Calculated properties

Within r2SCAN meta-GGA, Hf₄InSnN₂ [P6̄m2] is found to have an electronic DOS in a window of about ±0.2 eV centered on the Fermi energy of 0.374 states/eV per atom.

L12 NbIr₃ (under 2 GPa) was studied in HSE06 hybrid DFT, where its electronic DOS in a window of about ±0.2 eV centered on the Fermi energy equals 0.234 states/eV per atom and its mean magnitude of the group velocity on the Fermi surface equals 8.402 10⁵ m/s.

ZrRh₂Pd [P4/mmm] was studied in WC, where its electronic DOS in a window of about ±0.2 eV centered on the Fermi energy equals 0.938 states/eV per atom and its mean magnitude of the group velocity on the Fermi surface equals 3.740 10⁵ m/s.

Within optB88-vdW, Cu₃Ni₃Sn₂ [Fmmm] is found to have an electronic DOS in a window of about ±0.2 eV centered on the Fermi energy of 0.551 states/eV per atom.

Within rSCAN, Nb2C [P-3m1] is found to have an electronic DOS in a window of about ±0.2 eV centered on the Fermi energy of 0.347 states/eV per atom and a mean magnitude of the group velocity on the Fermi surface of 3.280 10⁵ m/s.

Within r²SCAN+SOC, WMo₂ [P1̄] is found to have an electronic DOS in a window of about ±0.2 eV centered on the Fermi energy of 0.504 states/eV per atom.

ScZrSnN [P6̄m2] was studied in HISS, where its electronic DOS in a window of about ±0.2 eV centered on the Fermi energy equals 0.289 states/eV per atom.

Within r2SCAN meta-GGA, MgSrPdAg [R3m] is found to have an electronic DOS in a window of about ±0.2 eV centered on the Fermi energy of 0.357 states/eV per atom, a mean magnitude of the group velocity on the Fermi surface of 7.933 10⁵ m/s, an orientationally averaged unscreened plasma frequency of 5.130 eV, a ħω_p,ab of 5.588 eV, an intraband plasma energy for polarisation parallel to the c axis of 4.063 eV and an orientation-averaged ρλ product of 16.20 10⁻¹⁶ Ω m².

Ni₃CuAl₄ [P4/mmm] was studied in optPBE-vdW, where its electronic DOS in a window of about ±0.2 eV centered on the Fermi energy equals 0.320 states/eV per atom.

CuAuTe₂ [P3m1] was studied in HSEsol+SOC, where its electronic DOS in a window of about ±0.2 eV centered on the Fermi energy equals 0.516 states/eV per atom and its mean magnitude of the group velocity on the Fermi surface equals 6.518 10⁵ m/s.

Y2PdNiAl4 [Amm2] was studied in r2SCAN meta-GGA, where its electronic DOS in a window of about ±0.2 eV centered on the Fermi energy equals 0.400 states/eV per atom.

Within BEEF-vdW, PtSb₂ [Fm3̄m] is found to have an electronic DOS in a window of about ±0.2 eV centered on the Fermi energy of 0.358 states/eV per atom.

Sc₂RhZn [Fm3̄m] was studied in HSE06 hybrid DFT, where its electronic DOS in a window of about ±0.2 eV centered on the Fermi energy equals 0.466 states/eV per atom, its mean magnitude of the group velocity on the Fermi surface equals 6.870 10⁵ m/s, its G_VRH equals 42.25 GPa, its modulus of elasticity (Hill average) equals 112.5 GPa, its c11 equals 160.5 GPa and its c12 equals 86.41 GPa.

CSi2 [Imm2] was studied in r2SCAN meta-GGA, where its electronic DOS in a window of about ±0.2 eV centered on the Fermi energy equals 0.126 states/eV per atom.

LaRhCo₂ [R3̄m] was studied in PBEsol+SOC, where its electronic DOS in a window of about ±0.2 eV centered on the Fermi energy equals 1.421 states/eV per atom, its largest atomic spin magnetic moment equals 1.092 μB and its maximum absolute local orbital moment equals 0.051 μB.

PdIn [Pm3̄m] (-1% isotropic strain within the (111) plane) was studied in HSE06 hybrid DFT, where its electronic DOS in a window of about ±0.2 eV centered on the Fermi energy equals 0.260 states/eV per atom, its mean magnitude of the group velocity on the Fermi surface equals 13.11 10⁵ m/s, its strain energy per atom equals 2.895 meV per atom and its average in-plane stress (tensile positive) equals -2.470 GPa.